Simulation summary

[r2SCAN+SOC] Sr4(CN2)N2 (Pnma, #62) (remark: The undoped crystal's own electrons and holes change the coefficient by 10 μV/K or more up to 10¹⁸ per cm³ at 900 K, and the second set's often at heavier doping and lower temperature too. Those values hang on the gap, and on giving electrons and holes the same relaxation time. r2SCAN usually makes a gap too narrow. HSE06 gives these bands a gap of 2.14 eV; The holes are so heavy that they may hop rather than move in bands, which the calculation assumes): undoped Seebeck coefficient (900 K) = -800 μV/K
[r2SCAN meta-GGA] Na2CeS3 (C2/m, #12): rms displacement at 298 K (Na, a) = 0.147 Å, rms displacement at 298 K (Na, b) = 0.141 Å, rms displacement at 298 K (Na, c) = 0.142 Å, rms displacement at 298 K (Ce, a) = 0.086 Å, rms displacement at 298 K (Ce, b) = 0.085 Å, rms displacement at 298 K (Ce, c) = 0.099 Å
[r2SCAN+U] MnSeO3 (manganese(II) selenite) (P21/c, #14): mean phonon frequency (Mn) = 182 cm-1, mean phonon frequency (Se) = 254 cm-1, mean phonon frequency (O) = 413 cm-1
[r2SCAN+rVV10] W2Se3S (P-6m2, #187): percent change of axes for 1 percent of volume (a) = 0.12, percent change of axes for 1 percent of volume (c) = 0.76